First-principles data

With r²SCAN, we obtain for Cr₄InNiS₈ in F4̄3m, No. 216 (at 600 K) a median MFP of heat-carrying phonons of 47 nm, a median group speed of heat-conducting phonon modes of 2.9 km s⁻¹ and a median lifetime of heat-carrying phonons of 13 ps.
Calculations on rhodonite (MnSiO3) in P-1 with r2SCAN+U and HSE06 yield a maximum polar LO phonon wavenumber of 1152 cm-1.
With HSE06 with spin–orbit coupling, we obtain for conduction-band electrons in CdLi₂O₄Si in Pmn2₁, No. 31 a Seebeck coefficient S at T = 900 K and doping concentration 1e+18 cm⁻³ of -530 μV/K, a Seebeck coefficient S at T = 900 K and doping concentration 1e+19 cm⁻³ of -334 μV/K and a Seebeck coefficient S at T = 900 K and doping concentration 1e+20 cm⁻³ of -153 μV/K.
With r²SCAN, we obtain for AlGd₃NiS₇ in P6₃, No. 173 (at 300 K) a median MFP of heat-carrying phonons of 38 nm, a median group speed of heat-conducting phonon modes of 2.2 km s⁻¹ and a median lifetime of heat-carrying phonons of 17 ps.
Calculations on MoO₆Sc₃ in R3̄, No. 148 with HSE06 yield a high-frequency dielectric constant ε∞ of 4.36, a n of 2.09, a n_max − n_min of 0.011, a sub-gap reflectivity R of 0.124 and an electronic contribution to the polarizability of 15.2 Å³ per formula unit.
With r2SCAN with spin–orbit coupling, we obtain for Ag₂HgS₂SnTe₂ in Fmm2, No. 42 (remark: The undoped crystal's own electrons and holes change the coefficient by 10 μV/K or more up to 10¹⁹ per cm³ at 300 K, up to 10²⁰ at 600 K and up to 10²⁰ at 900 K, and the second set's often at heavier doping and lower temperature too. Those values, of which some even have their sign reversed, hang on the overlap, and on giving electrons and holes the same relaxation time. r2SCAN can close a real gap. HSE06 gives these bands a gap of 0.29 eV) an intrinsic conductivity per unit relaxation time (σ/τ) at room temperature of 1.0 ×10¹⁸ per Ω m s, an intrinsic conductivity per unit relaxation time (σ/τ) at T = 600 K of 2.9 ×10¹⁸ per Ω m s and an intrinsic conductivity per unit relaxation time (σ/τ) at T = 900 K of 5.8 ×10¹⁸ per Ω m s.
Calculations on Hf5GaSb3 in P63/mcm with r²SCAN yield an rms atomic displacement of hafnium per Cartesian direction at 0 K of 0.031 Å, an rms atomic displacement of gallium per Cartesian direction at 0 K of 0.038 Å and an rms atomic displacement of antimony per Cartesian direction at 0 K of 0.033 Å.
Calculations on AlBCaO₄ in Ccc2, No. 37 (at 300 K) with r²SCAN yield a third-order force as a percentage of the second-order force for classical thermal displacements of 14, a percentage contribution of four-phonon processes to the scattering of heat-carrying phonons of 13 and a percent of lattice heat conduction due to interband phonon tunneling of 13.
Calculations on AgCdCuS₄Si in I4̄, No. 82 with r²SCAN (remark: signs depend on the cell's orientation) yield an ionic contribution to the Pockels coefficient r41 of -1.08 pm/V, an ionic contribution to the Pockels coefficient r63 of -0.89 pm/V, an ionic contribution to the Pockels coefficient r13 of -0.01 pm/V and an ionic contribution to the Pockels coefficient r51 of 0.22 pm/V.
With r2SCAN with spin–orbit coupling, we obtain for AgPt₂S₄ in P2/m, No. 10 (remark: The undoped crystal's own electrons and holes change the coefficient by 10 μV/K or more up to 10¹⁸ per cm³ at 600 K and up to 10¹⁹ at 900 K, and the second set's often at heavier doping and lower temperature too. Those values, of which some even have their sign reversed, hang on the gap, and on giving electrons and holes the same relaxation time. r2SCAN usually makes a gap too narrow. HSE06 gives these bands a gap of 1.12 eV) a 300 K undoped thermopower along the axis of third-highest σ of -390 μV/K, a 600 K undoped thermopower along the axis of third-highest σ of -177 μV/K and a 900 K undoped thermopower along the axis of third-highest σ of -8 μV/K.
Calculations on Sr6Sb2AsP in P21/c with r2SCAN+rVV10 yield an rms atomic displacement of strontium per Cartesian direction at 298 K of 0.137 Å, an rms atomic displacement of antimony per Cartesian direction at 298 K of 0.135 Å, an rms atomic displacement of arsenic per Cartesian direction at 298 K of 0.109 Å and an rms atomic displacement of phosphorus per Cartesian direction at 298 K of 0.108 Å.
With r²SCAN, we obtain for AsEuFZn in P4/nmm, No. 129 (at 300 K) a third-order force as a percentage of the second-order force for classical thermal displacements of 22, a percentage contribution of four-phonon processes to the scattering of heat-carrying phonons of 9 and a percent of lattice heat conduction due to interband phonon tunneling of 3.
Calculations on GdO₈RbW₂ in C2/c, No. 15 (at 300 K) with r²SCAN yield a median MFP of heat-carrying phonons of 18 nm, a median group speed of heat-conducting phonon modes of 2.2 km s⁻¹ and a median lifetime of heat-carrying phonons of 7.9 ps.
Calculations on Br₃Cd₂F in C2/m, No. 12 (at 300 K) with r2SCAN+rVV10 yield a third-order force as a percentage of the second-order force for classical thermal displacements of 26, a percentage contribution of four-phonon processes to the scattering of heat-carrying phonons of 14 and a percent of lattice heat conduction due to interband phonon tunneling of 9.
With r²SCAN, we obtain for NaO₁₂Sb₃Sr₄ in P2₁/c, No. 14 a root mean square displacement (RMSD) of Sb along the crystallographic a axis at 298 K of 0.057 Å, a r.m.s. amplitude of vibration of antimony parallel to the b axis at 298 K of 0.056 Å, a root-mean-square displacement of antimony along the c axis at 298 K of 0.057 Å, a root mean square displacement (RMSD) of O along the crystallographic a axis at 298 K of 0.092 Å, a r.m.s. amplitude of vibration of oxygen parallel to the b axis at 298 K of 0.091 Å and a root-mean-square displacement of oxygen along the c axis at 298 K of 0.089 Å.
With r²SCAN, we obtain for cubic double perovskite Ba₂IrO₆Y a dω/dP of the highest-frequency phonon of 7.6 cm-1/GPa, a Grueneisen coefficient of the highest-lying vibrational mode of 1.48, a minimum of −∂ln ωi/∂ln V over modes with ωi ≥ 50 cm-1 of -1.8 and a bulk modulus (K) of 152 GPa.